Computed values

TM predicts that ScGaAl2N4 in Pm has a calculated band-gap energy of 3.01 eV.

MACE-MPA-0 (machine-learned potential) gives La3YSb3Bi in Immm an E_form of -1.18 eV/atom.

HSE06 hybrid DFT gives a (100)-oriented tetragonal Pb3SeSn2Te4 surface in I4/mmm (4.5 Å thin film) a calculated band-gap energy of 1.58 eV.

SCAN+rVV10 gives Mo incorporated on the vanadium sublattice (Mo_V) in quadruple perovskite CaO12Pd3V4 (1/8 substitution) a density of states within about 0.4 eV of the Fermi energy of 0.365 states/eV per atom, a spin polarization P close to the Fermi level of 81.30 %, a total spin magnetic moment of the cell of 9 Bohr magnetons and a maximum spin magnetic moment on a single atom of 1.252 Bohr magnetons.